Calculated properties

| formula | case | method | remark | ¹¹⁵In C_Q [MHz] |
|---|---|---|---|---|
| underdense amorphous InGaZnO4 of density 4.75 g/cm³ | In atom (bonded to 6 O; 3.83 Å from the defect) at an O vacancy (charge 0; the missing O was bonded to 2 Ga and 1 Zn; nearest metals Zn at 1.3 Å, Ga at 1.6 Å, Ga at 1.7 Å, Ga at 3.5 Å and In at 3.8 Å) | LAK on r2SCAN geometries | such values missed their lab check, which had only other elements; a learned potential made the glass | 90 |